DFT results

Crystal  Space group  System  Theory  DOS near EF (about ±0.2 eV) [states/eV per atom]
WReS4  P-6m2  at 6 GPa  r²SCAN  0.535